Relaxed structures from a DFT study of the etch step (*O)2SiF2 + Cl2(g) → (*O)SiClF2 + *OCl (Cl2 breaking the Si-O back bond; once the site has reacted with 1 HF) on α-cristobalite SiO2(101) with 4.9 F per nm²

They can include metastable forms, forms that only their symmetry keeps from distorting, and reference structures, such as a clean host or a free molecule. Many lattices were held, and may come from another functional. Learned potentials proposed many of the starting structures, and made any amorphous part.

A slab (2 Cl, 9 F, 9 H, 56 O and 32 Si atoms), relaxed in r2SCAN+rVV10 with the first 40 atoms held:
108
Lattice="12.8567 0 0 -2.0524 12.6918 0 0 0 25" pbc="T T F"
H 7.08 2.814 6
H 3.353 5.987 6
H -0.375 9.16 6
H 8.755 12.333 6
H 1.73 0.184 6.474
H 10.859 3.357 6.474
H 7.132 6.53 6.474
H 3.405 9.703 6.474
O 5.86 1.102 7.332
O 2.133 4.275 7.332
O 11.262 7.448 7.332
O 7.535 10.621 7.332
Si 6.589 2.542 7.355
Si 2.862 5.715 7.355
Si -0.866 8.888 7.355
Si 8.264 12.061 7.355
Si 2.254 0.295 7.843
O 9.267 0.518 7.774
Si 11.383 3.467 7.843
O 5.539 3.691 7.774
Si 7.656 6.64 7.843
O 1.812 6.864 7.774
Si 3.929 9.813 7.843
O 10.941 10.037 7.774
O 0 2.816 7.898
O 9.129 5.989 7.898
O 5.402 9.162 7.898
O 1.675 12.335 7.898
Si 5.232 0.017 8.345
O 2.383 1.84 8.29
Si 1.505 3.19 8.345
O 11.512 5.013 8.29
Si 10.634 6.363 8.345
O 7.785 8.186 8.29
Si 6.907 9.536 8.345
O 4.058 11.358 8.29
O 7.806 2.577 8.414
O 4.078 5.75 8.414
O 0.351 8.923 8.414
O 9.481 12.096 8.414
Si 9.104 1.718 8.846
Si 5.378 4.892 8.847
Si 1.65 8.067 8.844
Si 10.78 11.239 8.846
O 10.407 2.674 8.866
O 6.683 5.844 8.866
O 2.956 9.018 8.868
O -0.771 12.192 8.868
O 5.268 0.639 9.837
O 1.535 3.82 9.833
O 10.664 6.987 9.836
O 6.915 10.175 9.83
O 8.901 1.121 10.328
O 5.176 4.301 10.335
O 1.437 7.481 10.331
O 10.584 10.652 10.337
O 5.819 8.246 11.229
Si 4.69 0.388 11.318
O 0.18 2.103 11.265
Si 0.94 3.53 11.304
O 9.308 5.319 11.327
Si 10.099 6.73 11.325
Si 6.36 9.781 11.292
O 1.99 11.604 11.379
O 3.539 1.482 11.639
O -0.101 4.693 11.706
O 9.078 7.909 11.728
O 5.135 10.768 11.675
Si 9.495 1.299 11.817
Si 5.757 4.374 11.843
O 3.543 6.972 11.841
Si 2.06 7.61 11.817
Si -1.675 10.824 11.831
O 10.947 0.608 11.93
O 7.242 3.735 11.906
O -0.198 10.176 11.912
O 9.678 2.865 12.189
O -1.542 12.377 12.249
Si 12.46 1.011 12.304
Si 8.746 4.169 12.303
Si 5.065 7.277 12.271
O 2.184 9.154 12.28
Si 1.317 10.507 12.345
O 5.851 0.61 12.407
O 2.136 3.549 12.392
O 5.873 5.896 12.366
O 11.316 6.75 12.388
O 7.556 9.921 12.373
H 4.772 10.624 12.559
Si 3.426 2.655 12.748
O 8.485 0.584 12.839
O 4.761 3.549 12.796
Si -0.236 5.89 12.782
O 1.086 6.807 12.817
Si 8.881 9.109 12.788
O 10.182 10.059 12.84
Si 7.027 0.517 13.482
F 12.543 1.641 13.745
F 5.072 7.997 13.676
F 8.781 4.71 13.78
F 1.353 11.065 13.817
F 3.236 2.017 14.169
F -0.439 5.295 14.219
F 8.69 8.523 14.233
F 4.831 11.844 14.263
F 6.854 1.686 14.514
Cl 8.91 11.858 15.149
Cl 9.975 0.76 15.811

A slab (2 Cl, 9 F, 9 H, 56 O and 32 Si atoms), relaxed in r2SCAN+rVV10 with the first 40 atoms held:
108
Lattice="12.8567 0 0 -2.0524 12.6918 0 0 0 25" pbc="T T F"
H 7.08 2.814 6
H 3.353 5.987 6
H -0.375 9.16 6
H 8.755 12.333 6
H 1.73 0.184 6.474
H 10.859 3.357 6.474
H 7.132 6.53 6.474
H 3.405 9.703 6.474
O 5.86 1.102 7.332
O 2.133 4.275 7.332
O 11.262 7.448 7.332
O 7.535 10.621 7.332
Si 6.589 2.542 7.355
Si 2.862 5.715 7.355
Si -0.866 8.888 7.355
Si 8.264 12.061 7.355
Si 2.254 0.295 7.843
O 9.267 0.518 7.774
Si 11.383 3.467 7.843
O 5.539 3.691 7.774
Si 7.656 6.64 7.843
O 1.812 6.864 7.774
Si 3.929 9.813 7.843
O 10.941 10.037 7.774
O 0 2.816 7.898
O 9.129 5.989 7.898
O 5.402 9.162 7.898
O 1.675 12.335 7.898
Si 5.232 0.017 8.345
O 2.383 1.84 8.29
Si 1.505 3.19 8.345
O 11.512 5.013 8.29
Si 10.634 6.363 8.345
O 7.785 8.186 8.29
Si 6.907 9.536 8.345
O 4.058 11.358 8.29
O 7.806 2.577 8.414
O 4.078 5.75 8.414
O 0.351 8.923 8.414
O 9.481 12.096 8.414
Si 9.103 1.717 8.85
Si 5.378 4.892 8.847
Si 1.65 8.067 8.843
Si 10.78 11.239 8.845
O 10.407 2.674 8.866
O 6.683 5.845 8.867
O 2.955 9.019 8.868
O -0.772 12.193 8.868
O 5.258 0.647 9.831
O 1.534 3.825 9.831
O 10.663 6.988 9.835
O 6.922 10.175 9.83
O 8.906 1.124 10.337
O 5.18 4.302 10.337
O 1.438 7.482 10.331
O 10.587 10.647 10.333
O 5.807 8.27 11.243
Si 4.68 0.414 11.313
O 0.157 2.132 11.266
Si 0.931 3.552 11.301
O 9.289 5.343 11.336
Si 10.089 6.749 11.324
Si 6.361 9.8 11.295
O 1.987 11.629 11.4
O 3.527 1.509 11.626
O -0.103 4.724 11.692
O 9.078 7.94 11.712
O 5.143 10.804 11.658
Si 9.489 1.317 11.832
Si 5.755 4.386 11.847
Si 2.059 7.623 11.817
Si -1.674 10.831 11.825
O 7.238 3.745 11.925
O 3.539 6.978 11.851
O -0.196 10.186 11.916
O 10.94 0.62 11.96
O 9.682 2.887 12.179
O -1.537 12.393 12.217
Si 12.461 1.021 12.293
Si 8.743 4.186 12.312
Si 5.061 7.29 12.279
O 2.191 9.17 12.268
O 5.849 0.663 12.385
O 2.119 3.565 12.396
O 5.874 5.911 12.36
O 11.305 6.77 12.388
O 7.553 9.941 12.38
Si 1.319 10.518 12.351
H 4.776 10.677 12.543
Si 3.415 2.674 12.744
O 4.747 3.572 12.799
Si -0.244 5.914 12.776
O 1.076 6.835 12.821
Si 8.883 9.129 12.787
O 10.178 10.085 12.838
O 8.474 0.626 12.868
Si 7.002 0.545 13.482
F 12.578 1.629 13.746
F 5.067 7.995 13.692
F 8.792 4.715 13.791
F 1.351 11.055 13.831
F 3.224 2.026 14.161
F -0.444 5.306 14.208
F 8.693 8.521 14.221
F 4.775 11.851 14.219
F 6.805 1.692 14.532
Cl 10.591 0.91 15.567
Cl 9.02 0.173 16.541

A slab (2 Cl, 9 F, 9 H, 56 O and 32 Si atoms), relaxed in r2SCAN+rVV10 with the first 40 atoms held:
108
Lattice="12.8567 0 0 -2.0524 12.6918 0 0 0 25" pbc="T T F"
H 7.08 2.814 6
H 3.353 5.987 6
H -0.375 9.16 6
H 8.755 12.333 6
H 1.73 0.184 6.474
H 10.859 3.357 6.474
H 7.132 6.53 6.474
H 3.405 9.703 6.474
O 5.86 1.102 7.332
O 2.133 4.275 7.332
O 11.262 7.448 7.332
O 7.535 10.621 7.332
Si 6.589 2.542 7.355
Si 2.862 5.715 7.355
Si -0.866 8.888 7.355
Si 8.264 12.061 7.355
Si 2.254 0.295 7.843
O 9.267 0.518 7.774
Si 11.383 3.467 7.843
O 5.539 3.691 7.774
Si 7.656 6.64 7.843
O 1.812 6.864 7.774
Si 3.929 9.813 7.843
O 10.941 10.037 7.774
O 0 2.816 7.898
O 9.129 5.989 7.898
O 5.402 9.162 7.898
O 1.675 12.335 7.898
Si 5.232 0.017 8.345
O 2.383 1.84 8.29
Si 1.505 3.19 8.345
O 11.512 5.013 8.29
Si 10.634 6.363 8.345
O 7.785 8.186 8.29
Si 6.907 9.536 8.345
O 4.058 11.358 8.29
O 7.806 2.577 8.414
O 4.078 5.75 8.414
O 0.351 8.923 8.414
O 9.481 12.096 8.414
Si 9.103 1.717 8.847
Si 5.378 4.892 8.847
Si 1.65 8.067 8.844
Si 10.78 11.239 8.844
O 10.407 2.673 8.866
O 6.683 5.845 8.867
O 2.956 9.019 8.868
O -0.772 12.192 8.868
O 5.265 0.645 9.833
O 1.53 3.818 9.835
O 10.667 6.994 9.832
O 6.922 10.17 9.833
O 8.899 1.119 10.332
O 5.179 4.301 10.336
O 1.443 7.487 10.334
O 10.581 10.649 10.332
Si 4.695 0.39 11.316
O 0.172 2.114 11.283
Si 0.939 3.537 11.31
O 9.295 5.332 11.312
Si 10.095 6.737 11.318
O 5.822 8.257 11.255
Si 6.37 9.79 11.299
O 2.012 11.6 11.381
O 3.54 1.477 11.646
O -0.101 4.699 11.713
O 9.078 7.92 11.716
O 5.153 10.791 11.67
Si 9.498 1.311 11.818
Si 5.76 4.374 11.844
O 3.546 6.977 11.849
Si 2.062 7.614 11.823
Si -1.664 10.824 11.82
O 10.944 0.604 11.936
O 7.245 3.736 11.908
O -0.184 10.185 11.886
O 9.692 2.881 12.166
O -1.536 12.379 12.232
Si 12.459 1.007 12.306
Si 8.75 4.178 12.292
Si 5.066 7.278 12.284
O 2.188 9.155 12.294
Si 1.324 10.511 12.346
O 5.866 0.622 12.392
O 2.139 3.55 12.393
O 5.874 5.896 12.367
O 11.309 6.749 12.382
O 7.569 9.936 12.378
H 4.763 10.64 12.54
Si 3.428 2.654 12.751
O 4.764 3.546 12.796
Si -0.24 5.899 12.786
O 1.088 6.805 12.815
Si 8.894 9.117 12.783
O 10.199 10.06 12.835
O 8.495 0.626 12.871
Si 7.024 0.535 13.484
F 5.069 7.982 13.698
F 12.526 1.597 13.763
F 8.798 4.716 13.77
F 1.35 11.085 13.812
F 3.236 2.02 14.173
F -0.443 5.306 14.223
F 8.715 8.522 14.226
F 4.834 11.858 14.257
F 6.826 1.692 14.524
Cl -0.706 8.742 15.047
Cl 1.053 8.376 15.9

A slab (2 Cl, 9 F, 9 H, 56 O and 32 Si atoms), relaxed in r2SCAN+rVV10 with the first 40 atoms held:
108
Lattice="12.8567 0 0 -2.0524 12.6918 0 0 0 25" pbc="T T F"
H 7.08 2.814 6
H 3.353 5.987 6
H -0.375 9.16 6
H 8.755 12.333 6
H 1.73 0.184 6.474
H 10.859 3.357 6.474
H 7.132 6.53 6.474
H 3.405 9.703 6.474
O 5.86 1.102 7.332
O 2.133 4.275 7.332
O 11.262 7.448 7.332
O 7.535 10.621 7.332
Si 6.589 2.542 7.355
Si 2.862 5.715 7.355
Si -0.866 8.888 7.355
Si 8.264 12.061 7.355
Si 2.254 0.295 7.843
O 9.267 0.518 7.774
Si 11.383 3.467 7.843
O 5.539 3.691 7.774
Si 7.656 6.64 7.843
O 1.812 6.864 7.774
Si 3.929 9.813 7.843
O 10.941 10.037 7.774
O 0 2.816 7.898
O 9.129 5.989 7.898
O 5.402 9.162 7.898
O 1.675 12.335 7.898
Si 5.232 0.017 8.345
O 2.383 1.84 8.29
Si 1.505 3.19 8.345
O 11.512 5.013 8.29
Si 10.634 6.363 8.345
O 7.785 8.186 8.29
Si 6.907 9.536 8.345
O 4.058 11.358 8.29
O 7.806 2.577 8.414
O 4.078 5.75 8.414
O 0.351 8.923 8.414
O 9.481 12.096 8.414
Si 9.103 1.717 8.849
Si 5.378 4.892 8.847
Si 1.65 8.067 8.843
Si 10.78 11.239 8.845
O 10.407 2.673 8.866
O 6.683 5.845 8.866
O 2.955 9.019 8.868
O -0.772 12.193 8.868
O 5.261 0.647 9.832
O 1.533 3.824 9.832
O 10.665 6.989 9.835
O 6.921 10.175 9.83
O 8.904 1.124 10.336
O 5.18 4.301 10.336
O 1.439 7.481 10.331
O 10.586 10.647 10.332
O 5.811 8.267 11.242
Si 4.682 0.41 11.313
O 0.163 2.13 11.275
Si 0.935 3.551 11.304
O 9.296 5.34 11.336
Si 10.094 6.747 11.324
Si 6.363 9.798 11.296
O 1.987 11.626 11.395
O 3.531 1.507 11.628
O -0.1 4.721 11.697
O 9.08 7.936 11.713
O 5.146 10.8 11.665
Si 9.489 1.314 11.829
Si 5.758 4.384 11.845
O 3.542 6.978 11.848
Si 2.062 7.622 11.816
Si -1.674 10.828 11.825
O 7.241 3.743 11.919
O -0.195 10.183 11.911
O 10.94 0.616 11.952
O 9.685 2.884 12.177
O -1.537 12.389 12.22
Si 12.46 1.016 12.295
Si 8.746 4.183 12.309
Si 5.064 7.288 12.277
O 2.192 9.168 12.267
Si 1.319 10.516 12.348
O 5.85 0.652 12.389
O 2.127 3.568 12.394
O 5.877 5.908 12.358
O 11.31 6.769 12.388
O 7.556 9.94 12.381
H 4.784 10.674 12.552
Si 3.42 2.673 12.744
O 4.754 3.568 12.799
Si -0.24 5.912 12.779
O 1.081 6.832 12.821
Si 8.885 9.126 12.788
O 10.181 10.08 12.839
O 8.475 0.624 12.866
Si 7.005 0.545 13.484
F 5.07 7.993 13.69
F 12.563 1.619 13.752
F 8.79 4.712 13.789
F 1.35 11.056 13.826
F 3.227 2.026 14.161
F -0.441 5.306 14.211
F 8.693 8.517 14.221
F 4.792 11.856 14.233
F 6.808 1.698 14.527
Cl 10.538 1.029 15.591
Cl 8.994 0.364 16.655

A slab (2 Cl, 9 F, 9 H, 56 O and 32 Si atoms), relaxed in r2SCAN+rVV10 with the first 40 atoms held:
108
Lattice="12.8567 0 0 -2.0524 12.6918 0 0 0 25" pbc="T T F"
H 7.08 2.814 6
H 3.353 5.987 6
H -0.375 9.16 6
H 8.755 12.333 6
H 1.73 0.184 6.474
H 10.859 3.357 6.474
H 7.132 6.53 6.474
H 3.405 9.703 6.474
O 5.86 1.102 7.332
O 2.133 4.275 7.332
O 11.262 7.448 7.332
O 7.535 10.621 7.332
Si 6.589 2.542 7.355
Si 2.862 5.715 7.355
Si -0.866 8.888 7.355
Si 8.264 12.061 7.355
Si 2.254 0.295 7.843
O 9.267 0.518 7.774
Si 11.383 3.467 7.843
O 5.539 3.691 7.774
Si 7.656 6.64 7.843
O 1.812 6.864 7.774
Si 3.929 9.813 7.843
O 10.941 10.037 7.774
O 0 2.816 7.898
O 9.129 5.989 7.898
O 5.402 9.162 7.898
O 1.675 12.335 7.898
Si 5.232 0.017 8.345
O 2.383 1.84 8.29
Si 1.505 3.19 8.345
O 11.512 5.013 8.29
Si 10.634 6.363 8.345
O 7.785 8.186 8.29
Si 6.907 9.536 8.345
O 4.058 11.358 8.29
O 7.806 2.577 8.414
O 4.078 5.75 8.414
O 0.351 8.923 8.414
O 9.481 12.096 8.414
Si 9.099 1.714 8.848
Si 5.377 4.891 8.849
Si 1.651 8.065 8.846
Si 10.779 11.238 8.845
O 10.406 2.669 8.871
O 6.683 5.843 8.868
O 2.952 9.024 8.867
O -0.773 12.196 8.868
O 5.223 0.656 9.835
O 1.548 3.87 9.808
O 10.663 6.996 9.833
O 6.965 10.174 9.822
O 8.879 1.108 10.337
O 5.184 4.289 10.336
O 1.464 7.467 10.332
O 10.594 10.646 10.331
Si 4.707 0.427 11.338
Si 1.07 3.597 11.32
Si 10.144 6.722 11.336
O 5.776 8.374 11.294
Si 6.395 9.871 11.308
O 0.483 2.099 11.359
O 9.446 5.264 11.353
O 2.011 11.66 11.493
O 11.151 0.693 11.611
Si 9.646 1.252 11.748
O 5.19 10.856 11.699
O 3.633 1.538 11.798
O 7.317 3.773 11.827
Si 5.84 4.422 11.812
O -0.045 4.677 11.756
O 3.589 6.962 11.837
Si 2.111 7.609 11.809
O 9.079 7.852 11.769
O -0.131 10.134 11.823
Si -1.613 10.774 11.808
H 5.345 11.783 11.919
O 6.108 0.643 12.211
Si 12.6 0.986 12.247
O 9.704 2.791 12.227
O 2.246 9.155 12.249
O 2.324 3.75 12.323
Si 8.812 4.129 12.3
O 5.969 5.962 12.266
Si 5.097 7.313 12.289
O 7.649 9.98 12.335
O -1.456 12.321 12.255
O 11.389 6.784 12.364
Si 1.349 10.48 12.364
Si 3.526 2.799 12.812
Si -0.185 5.912 12.794
O 1.144 6.816 12.826
Si 8.926 9.103 12.785
O 10.277 9.978 12.815
O 8.891 0.334 12.857
O 4.904 3.619 12.852
F 12.45 1.538 13.715
F 8.81 4.652 13.784
F 5.099 7.894 13.751
Cl 5.834 0.515 13.879
F 1.27 10.94 13.866
F -0.416 5.349 14.24
F 8.68 8.566 14.239
F 3.19 2.293 14.259
F 8.669 11.939 14.35
Si 7.194 12.495 14.342
F 6.236 11.314 14.708
Cl 9.101 1.275 15.691
